monolayer Ga₂SSe₂ in the α-In₂Se₃ structure with atomic sequence S–Ga–Se–Ga–Se from bottom to top, the polar form is the one with its fourfold metal below, in the reversed form with its fourfold metal above, on the polar form's lattice by PBEsol (remark: not checked against measurements) → absolute VBM position (referenced to the vacuum above) -4.833 eV, conduction band minimum relative to the top vacuum level -3.603 eV
1L-PbSe in the SnS-type phase, relaxed from a polar start by PBEsol (remark: not checked against measurements; it has no polar well) → absolute VBM position (referenced to the vacuum above) -4.415 eV, conduction band minimum relative to the top vacuum level -3.270 eV
an SnS-type monolayer of PbTe, relaxed from a polar start by r2SCAN (remark: not checked against measurements; it has no polar well) → absolute VBM position (referenced to the vacuum above) -4.693 eV, conduction band minimum relative to the top vacuum level -3.145 eV
stack of two identically oriented CdCl₂ monolayers in the AbC BcA arrangement, sites lettered from the bottom, anions in capitals by optB86b-vdW (remark: not checked against measurements) → absolute VBM position (referenced to the vacuum above) -8.060 eV, conduction band minimum relative to the top vacuum level -4.362 eV
an antiparallel bilayer of MgCl2 on GaS in AbbA CbA stacking, sites lettered from the bottom, anions in capitals, strained to a common lattice by HSE06 on r2SCAN+rVV10 geometries (remark: not checked against measurements) → VBM energy at 0.25 of the way from Γ to K, with the vacuum level above the slab set to zero -6.670 eV, wavefunction weight on layer 1 from the bottom at the valence band edge E_v 98 %, wavefunction weight on layer 2 from the bottom at the valence band edge E_v 2 %, conduction band edge at M with respect to the vacuum level above the slab -3.474 eV, wavefunction weight on layer 1 from the bottom at the conduction band edge E_c 100 %, wavefunction weight on layer 2 from the bottom at the conduction band edge E_c 0.00 %
bilayer of WSiGeN4 (N-Ge-N-W-N-Si-N from the bottom) on MoSi2N4 in AbBcBbA BcCaCcB stacking, sites lettered from the bottom, anions in capitals, strained to a common lattice by optB86b-vdW (remark: not checked against measurements) → absolute VBM position (referenced to the vacuum above) -4.766 eV, conduction band minimum relative to the top vacuum level -3.350 eV
an SnS-type monolayer of Si2SSe (Si and S above, Si and Se below), relaxed from a polar start by LDA (remark: not checked against measurements; another form is lower than the polar one) → absolute VBM position (referenced to the vacuum above) -4.290 eV, conduction band minimum relative to the top vacuum level -3.928 eV
PtSSe (Se-Pt-S from the bottom) on ZrS₂ bilayer with the ZrS₂ layer on AbC and the PtSSe layer on BcA sites, sites lettered from the bottom, anions in capitals, strained to a common lattice by optB86b-vdW (remark: not checked against measurements) → absolute VBM position (referenced to the vacuum above) -6.519 eV, conduction band minimum relative to the top vacuum level -6.091 eV
bilayer of GaSe-type GaInSe2 (Se-In-Ga-Se from the bottom) on ZrSe2 in AbC BccB stacking, sites lettered from the bottom, anions in capitals, strained to a common lattice by r2SCAN+rVV10 (remark: not checked against measurements) → valence-band maximum (VBM) at Γ vs. vacuum above the slab -5.799 eV, wavefunction weight on layer 1 from the bottom at the valence band edge E_v 96 %, wavefunction weight on layer 2 from the bottom at the valence band edge E_v 4 %, conduction band edge at M with respect to the vacuum level above the slab -4.850 eV, wavefunction weight on layer 1 from the bottom at the conduction band edge E_c 99 %, wavefunction weight on layer 2 from the bottom at the conduction band edge E_c 1 %
a bilayer of GaSe-type GaInS2 (S-In-Ga-S from the bottom) on SnS2 in AbC AccA stacking, sites lettered from the bottom, anions in capitals, strained to a common lattice by optB86b-vdW (remark: not checked against measurements) → absolute VBM position (referenced to the vacuum above) -6.224 eV, conduction band minimum relative to the top vacuum level -5.019 eV
AbC BaC-stacked antiparallel heterobilayer of MgCl₂ on SnS₂, sites lettered from the bottom, anions in capitals, strained to a common lattice by rev-vdW-DF2 with spin-orbit coupling (remark: not checked against measurements) → VB maximum at 0.28 of the Γ-to-M segment (upper vacuum level set to zero) -6.800 eV, wavefunction weight on layer 1 from the bottom at the valence band edge E_v 100 %, wavefunction weight on layer 2 from the bottom at the valence band edge E_v 0.00 %, conduction band edge at M with respect to the vacuum level above the slab -5.336 eV, wavefunction weight on layer 1 from the bottom at the conduction band edge E_c 99 %, wavefunction weight on layer 2 from the bottom at the conduction band edge E_c 1 %
antiparallel bilayer of CdI₂-type ZnCl₂ on PtS₂ with AbC AcB stacking, sites lettered from the bottom, anions in capitals, strained to a common lattice by HSE06 on r2SCAN+rVV10 geometries (remark: not checked against measurements) → VBM energy at 0.50 of the way from Γ to K, with the vacuum level above the slab set to zero -6.879 eV, wavefunction weight on layer 1 from the bottom at the valence band edge E_v 98 %, wavefunction weight on layer 2 from the bottom at the valence band edge E_v 2 %, CBM energy vs. the upper vacuum level (at 0.46 of Γ→M) -4.207 eV, wavefunction weight on layer 1 from the bottom at the conduction band edge E_c 99 %, wavefunction weight on layer 2 from the bottom at the conduction band edge E_c 1 %